Computed values

KCuS (space group P6<sub>3</sub>/mmc, no. 194); r2SCAN+rVV10; computed Kane energy at the minimum direct band gap 2.56 eV
Ba<sub>2</sub>CdAs<sub>2</sub> (space group Cmc2<sub>1</sub>, no. 36), gap: HSE06, wavelength: 589, thickness: 500; r2SCAN+rVV10; computed Kane energy at the minimum direct band gap 0.63 eV
Nb<sub>3</sub>Se<sub>5</sub>Br<sub>7</sub> (space group P2<sub>1</sub>/m, no. 11); r2SCAN+rVV10; computed Kane energy at the minimum direct band gap 0.00 eV
NaBa<sub>2</sub>NH<sub>2</sub> (space group P-3m1, no. 164); r2SCAN+rVV10; computed Kane energy at the minimum direct band gap 0.06 eV; computed blueshift of the optical absorption onset from the electronic band gap 0.16 eV
Ba3HfS5 (space group I4/mcm); r2SCAN+rVV10; computed Kane energy at the minimum direct band gap 3.67 eV
Na<sub>7</sub>Sn<sub>2</sub>I<sub>11</sub> (space group C2/m, no. 12), gap: HSE06, wavelength: 589, thickness: 500; r2SCAN; computed Kane energy at the minimum direct band gap 3.92 eV
SbPTe<sub>3</sub> (space group R3m, no. 160); r2SCAN+rVV10; computed Kane energy at the minimum direct band gap 2.60 eV
NbReO<sub>6</sub> (space group I4mm, no. 107), gap: HSE06, wavelength: 589, thickness: 500; r2SCAN; computed Kane energy at the minimum direct band gap 0.00 eV
KBaGeP<sub>2</sub> (space group Fmmm, no. 69), gap: HSE06, wavelength: 589, thickness: 50; r2SCAN; computed Kane energy at the minimum direct band gap 0.22 eV
Na2AgAs (space group Cmcm); r2SCAN; computed Kane energy at the minimum direct band gap 0.89 eV
Be<sub>8</sub>P<sub>2</sub>Se<sub>5</sub> (space group P4<sub>2</sub>/nmc, no. 137); r2SCAN+rVV10; computed Kane energy at the minimum direct band gap 0.00 eV
Sr<sub>2</sub>SiAs<sub>2</sub>F<sub>2</sub> (space group P-4m2, no. 115); r2SCAN+rVV10; computed Kane energy at the minimum direct band gap 0.45 eV; computed blueshift of the optical absorption onset from the electronic band gap 0.27 eV